DFT results

r²SCAN+rVV10 gives tetragonal SrCuSb (I4_1md) a reflectance at 450 nm of 38 %, a reflectance at 550 nm of 44 %, a reflectance at 633 nm of 48 % and a reflectance at 650 nm of 49 %.
r2SCAN predicts that orthorhombic Nb3Cu4Si4 (Immm) has a reflectance at 450 nm of 49 %, a reflectance at 550 nm of 50 %, a reflectance at 633 nm of 50 % and a reflectance at 650 nm of 49 %.
r2SCAN predicts that La3Cu2Zn2As4 (P-3m1) has a reflectance at 450 nm of 39 %, a reflectance at 550 nm of 39 %, a reflectance at 633 nm of 40 % and a reflectance at 650 nm of 40 %.
r2SCAN predicts that ScPt2Sn (Cmcm) has a reflectance at 450 nm of 43 %, a reflectance at 550 nm of 50 %, a reflectance at 633 nm of 48 % and a reflectance at 650 nm of 49 %.
r2SCAN predicts that rhombohedral Ca4Zn3Ga (R-3m) has a reflectance at 450 nm of 60 %, a reflectance at 550 nm of 54 %, a reflectance at 633 nm of 55 % and a reflectance at 650 nm of 56 %.
r2SCAN predicts that Ta3Nb (P4/mmm) has a reflectance at 450 nm of 45 %, a reflectance at 550 nm of 39 %, a reflectance at 633 nm of 51 % and a reflectance at 650 nm of 56 %.
r2SCAN predicts that NpOs2 (Fd-3m) has a reflectance at 450 nm of 59 %, a reflectance at 550 nm of 63 %, a reflectance at 633 nm of 66 % and a reflectance at 650 nm of 66 %.
r2SCAN gives tetragonal TaNi9Si2 (P4/mmm) a reflectance at 450 nm of 54 %, a reflectance at 550 nm of 59 %, a reflectance at 633 nm of 63 % and a reflectance at 650 nm of 64 %.
r2SCAN predicts that hexagonal ScFe4B (P6/mmm) has a reflectance at 450 nm of 54 %, a reflectance at 550 nm of 58 %, a reflectance at 633 nm of 58 % and a reflectance at 650 nm of 59 %.
r2SCAN predicts that Ca2Pd5Al2Sn (P4/mbm) has a reflectance at 450 nm of 49 %, a reflectance at 550 nm of 57 %, a reflectance at 633 nm of 63 % and a reflectance at 650 nm of 65 %.
r2SCAN predicts that hexagonal ordered Hf0.5Zr0.5N (P6_3/mmc) has a reflectance at 450 nm of 58 %, a reflectance at 550 nm of 66 %, a reflectance at 633 nm of 67 % and a reflectance at 650 nm of 66 %.
r2SCAN predicts that tetragonal FePdPtAu (P4mm) has a reflectance at 450 nm of 61 %, a reflectance at 550 nm of 61 %, a reflectance at 633 nm of 62 % and a reflectance at 650 nm of 62 %.
r2SCAN gives PrRh2Si2 (I4/mmm) a reflectance at 450 nm of 39 %, a reflectance at 550 nm of 49 %, a reflectance at 633 nm of 53 % and a reflectance at 650 nm of 54 %.
r2SCAN predicts that orthorhombic NbSnSb (Fmmm) has a reflectance at 450 nm of 53 %, a reflectance at 550 nm of 51 %, a reflectance at 633 nm of 50 % and a reflectance at 650 nm of 50 %.
r2SCAN predicts that tetragonal ordered CaAu2In0.5Ga1.5 (P-4m2) has a reflectance at 450 nm of 63 %, a reflectance at 550 nm of 70 %, a reflectance at 633 nm of 67 % and a reflectance at 650 nm of 65 %.
r²SCAN+rVV10 predicts that rhombohedral NaSn2Sb2 (R-3m) has a reflectance at 450 nm of 55 %, a reflectance at 550 nm of 44 %, a reflectance at 633 nm of 47 % and a reflectance at 650 nm of 46 %.
r2SCAN gives Ta3NbOs2 (Cmmm) a reflectance at 450 nm of 56 %, a reflectance at 550 nm of 59 %, a reflectance at 633 nm of 60 % and a reflectance at 650 nm of 59 %.
r2SCAN gives tetragonal FeNi5Pd2 (I4/mmm) a reflectance at 450 nm of 64 %, a reflectance at 550 nm of 71 %, a reflectance at 633 nm of 73 % and a reflectance at 650 nm of 73 %.
r2SCAN gives tetragonal Ca2Pt4CuSn3 (P-4m2) a reflectance at 450 nm of 44 %, a reflectance at 550 nm of 56 %, a reflectance at 633 nm of 63 % and a reflectance at 650 nm of 64 %.
r2SCAN gives orthorhombic ScMg5Au6 (Immm) a reflectance at 450 nm of 74 %, a reflectance at 550 nm of 79 %, a reflectance at 633 nm of 80 % and a reflectance at 650 nm of 80 %.
r2SCAN gives trigonal LaYZn2In2 (P-3m1) a reflectance at 450 nm of 41 %, a reflectance at 550 nm of 49 %, a reflectance at 633 nm of 52 % and a reflectance at 650 nm of 51 %.
r2SCAN gives Sc5AuZn4 (P4/mmm) a reflectance at 450 nm of 43 %, a reflectance at 550 nm of 47 %, a reflectance at 633 nm of 49 % and a reflectance at 650 nm of 49 %.
r2SCAN predicts that monoclinic Nb2V3Mo6 (C2/m) has a reflectance at 450 nm of 57 %, a reflectance at 550 nm of 61 %, a reflectance at 633 nm of 61 % and a reflectance at 650 nm of 62 %.
r²SCAN+rVV10 gives rhombohedral La8Ir3PtTe4 (R-3m) a reflectance at 450 nm of 42 %, a reflectance at 550 nm of 34 %, a reflectance at 633 nm of 32 % and a reflectance at 650 nm of 30 %.
r2SCAN gives CaPt4Bi (F-43m) a reflectance at 450 nm of 56 %, a reflectance at 550 nm of 46 %, a reflectance at 633 nm of 62 % and a reflectance at 650 nm of 64 %.
r2SCAN predicts that rhombohedral Sc3Ru4In (R-3m) has a reflectance at 450 nm of 43 %, a reflectance at 550 nm of 40 %, a reflectance at 633 nm of 35 % and a reflectance at 650 nm of 38 %.
r²SCAN+rVV10 gives La2BiAs (P63/mmc) a reflectance at 450 nm of 37 %, a reflectance at 550 nm of 38 %, a reflectance at 633 nm of 35 % and a reflectance at 650 nm of 35 %.
r2SCAN gives tetragonal Ca2Mg5Zn2Al (P4/mbm) a reflectance at 450 nm of 71 %, a reflectance at 550 nm of 78 %, a reflectance at 633 nm of 83 % and a reflectance at 650 nm of 83 %.
r2SCAN predicts that tetragonal Ba2AuAl7 (P-4m2) has a reflectance at 450 nm of 59 %, a reflectance at 550 nm of 60 %, a reflectance at 633 nm of 59 % and a reflectance at 650 nm of 59 %.
r²SCAN+rVV10 gives rhombohedral BiInS2 (R-3m) a reflectance at 450 nm of 40 %, a reflectance at 550 nm of 42 %, a reflectance at 633 nm of 29 % and a reflectance at 650 nm of 26 %.
r2SCAN gives CrMnNi2 (I-4m2) a reflectance at 450 nm of 61 %, a reflectance at 550 nm of 57 %, a reflectance at 633 nm of 58 % and a reflectance at 650 nm of 58 %.
r2SCAN predicts that monoclinic Ca8PdAu2 (C2/m) has a reflectance at 450 nm of 62 %, a reflectance at 550 nm of 69 %, a reflectance at 633 nm of 70 % and a reflectance at 650 nm of 71 %.